tellurite (tellurium(IV) oxide), (001) in-plane biaxial strain of -4.5%, no out-of-plane cell relaxation by r2SCAN+D3(BJ) (remark: doubtful) -> hole mass (harmonic mean over directions) 0.827 m_e